{"formula": "CaCu2O4", "sg": "Pmna", "case": "Hg substituting for Cu, 1 in 8", "xc": "WC", "remark": "doubtful: it includes the strain energy of another functional's geometry", "ΔE_sub [eV]": 1.4}
{"formula": "6H-BaFeO3", "sg": "P63/mmc", "case": "Na substituting for Ba (site 2 of 2), 1 in 6", "xc": "N12", "remark": "doubtful: it includes the strain energy of another functional's geometry", "ΔE_sub [eV]": 4.2}
{"formula": "NaInSb", "sg": "#1", "case": "Sn dopant on a Sb site (8-fold site), site fraction 1/12", "xc": "r2SCAN+SOC", "remark": "doubtful: it includes the strain energy of another functional's geometry", "ΔE_sub [eV]": 0.8}
{"formula": "Ag5Al3", "sg": "R3m", "case": "Ga substituting for Al (site 1 of 3), 1 in 12", "xc": "DFT (PBEsol)", "ΔE_sub [eV]": 0.1}
{"formula": "Ca2AgTeO6", "sg": "P1", "case": "F substituting for O (site 4 of 6), 1 in 18", "xc": "hybrid DFT (HSE06)", "remark": "doubtful: the cells may be in different spin or electronic states, so their differences needn't come from the stated change", "ΔE_sub [eV]": -3.0}
{"formula": "GeSi4C2", "sg": "Cm", "case": "Al substituting for Si (site 5 of 8), 1 in 24", "xc": "r2SCAN+SOC", "remark": "doubtful: it includes the strain energy of another functional's geometry", "ΔE_sub [eV]": 0.8}
{"formula": "Zr5Te4", "sg": "#87", "case": "Lu dopant on a Zr site (7-fold site), site fraction 1/15", "xc": "hybrid DFT (HSE06)", "ΔE_sub [eV]": 0.0}
{"formula": "La8PtPd5", "sg": "I-4", "case": "Ni substituting for Pd (site 1 of 2), 1 in 10", "xc": "DFT (PBEsol)", "ΔE_sub [eV]": 1.0}
{"formula": "LaY2ScP4", "sg": "#10", "case": "Si dopant on a P site (next to 1 La, 2 Sc and 3 Y), site fraction 1/16", "xc": "mBEEF", "remark": "doubtful: it includes the strain energy of another functional's geometry", "ΔE_sub [eV]": 2.9}
{"formula": "Ge3Zr2TiO9", "sg": "P3", "case": "Sn substituting for Ge (site 2 of 3), 1 in 9", "xc": "DFT (r2SCAN)", "ΔE_sub [eV]": -0.4}
{"formula": "LaCuHf2N4", "sg": "#63", "case": "S dopant on a N site (next to 4 Hf), site fraction 1/16", "xc": "r2SCAN+SOC", "remark": "doubtful: it includes the strain energy of another functional's geometry", "ΔE_sub [eV]": 0.3}
{"formula": "SrPt2Cd4", "sg": "P42/mnm", "case": "Pd substituting for Pt, 1 in 8", "xc": "PET-OMat-S (machine-learned potential)", "ΔE_sub [eV]": 0.1}
{"formula": "W2B", "sg": "#140", "case": "Ga dopant on a W site, site fraction 1/16", "xc": "DFT (r2SCAN)", "ΔE_sub [eV]": 1.4}
{"formula": "InGa7P5As3", "sg": "#6", "case": "Si dopant on a Ga site (site 2 of 7), site fraction 1/28", "xc": "DFT (r2SCAN)", "remark": "doubtful", "ΔE_sub [eV]": 1.6}
{"formula": "Rb2AgBiCl6", "sg": "#87", "case": "O dopant on a Cl site (4-fold site), site fraction 1/18", "xc": "hybrid DFT (HSE06)", "remark": "doubtful: it includes the strain energy of another functional's geometry", "ΔE_sub [eV]": 2.1}
{"formula": "IrSn2", "sg": "#225", "case": "Sb dopant on a Sn site, site fraction 1/16", "xc": "optB88-vdW", "remark": "doubtful: it includes the strain energy of another functional's geometry", "ΔE_sub [eV]": 0.1}
{"formula": "NaIBr2", "sg": "#194", "case": "Te dopant on a Br site, site fraction 1/16", "xc": "BLYP", "remark": "doubtful: it includes the strain energy of another functional's geometry", "ΔE_sub [eV]": 1.4}
{"formula": "La4Pt3Cu", "sg": "Pmm2", "case": "Pd substituting for Pt (site 3 of 3), 1 in 12", "xc": "DFT (r2SCAN)", "ΔE_sub [eV]": 0.9}
{"formula": "Ba2Pd6AlAs", "sg": "#166", "case": "In dopant on an Al site, site fraction 1/4", "xc": "DFT (r2SCAN)", "ΔE_sub [eV]": 0.7}
{"formula": "Y5P4Sb", "sg": "#166", "case": "Si dopant on a P site (site 1 of 2), site fraction 1/12", "xc": "r2SCAN+SOC", "remark": "doubtful: it includes the strain energy of another functional's geometry", "ΔE_sub [eV]": 2.7}
{"formula": "HfZr5N5", "sg": "P-1", "case": "Sn substituting for Zr (site 3 of 3), 1 in 15", "xc": "r2SCAN+SOC", "remark": "doubtful: it includes the strain energy of another functional's geometry", "ΔE_sub [eV]": 5.5}
{"formula": "TlSnCl3", "sg": "#148", "case": "In dopant on a Sn site, site fraction 1/6", "xc": "hybrid DFT (HSE06)", "remark": "doubtful: it includes the strain energy of another functional's geometry", "ΔE_sub [eV]": 0.7}
{"formula": "KNa2Au3P2", "sg": "R-3m", "case": "As substituting for P, 1 in 16", "xc": "hybrid DFT (HSE06)", "ΔE_sub [eV]": -0.1}
{"formula": "Ca6Si2O", "sg": "#14", "case": "Sr dopant on a Ca site (site 1 of 3), site fraction 1/24", "xc": "DFT (PBEsol)", "ΔE_sub [eV]": 0.3}
{"formula": "In2AlAs2Sb", "sg": "I-4m2", "case": "Se substituting for As, 1 in 10", "xc": "SG4", "remark": "doubtful", "ΔE_sub [eV]": -0.2}
{"formula": "BaAg2SnSe3Te", "sg": "#1", "case": "In dopant on a Sn site, site fraction 1/4", "xc": "r2SCAN+rVV10", "remark": "doubtful: it includes the strain energy of another functional's geometry", "ΔE_sub [eV]": -0.4}
{"formula": "Ta3B2", "sg": "P4/mbm", "case": "Ca substituting for Ta (12-fold site), 1 in 18", "xc": "PET-MAD-S 1.6 (machine-learned potential)", "ΔE_sub [eV]": 3.6}
{"formula": "Sc6WSb2", "sg": "#157", "case": "Zr dopant on a Sc site (11-fold site), site fraction 1/18", "xc": "DFT (r2SCAN)", "ΔE_sub [eV]": 0.4}
{"formula": "Ti6PdAu", "sg": "#200", "case": "Pt dopant on a Pd site, site fraction 1/4", "xc": "TM", "remark": "doubtful: it includes the strain energy of another functional's geometry", "ΔE_sub [eV]": -1.2}
{"formula": "BaZn2GeSi", "sg": "#107", "case": "La dopant on a Ba site, site fraction 1/5", "xc": "hybrid DFT (HSE06)", "ΔE_sub [eV]": -0.3}
{"formula": "AlB2-type NbB2", "case": "Ba dopant on a Nb site, site fraction 1/8", "xc": "r2SCAN+SOC", "ΔE_sub [eV]": 7.6}
{"formula": "Mg3In", "sg": "P63/mmc", "case": "Ge substituting for In, 1 in 12", "xc": "r2SCAN+rVV10", "remark": "doubtful", "ΔE_sub [eV]": 0.2}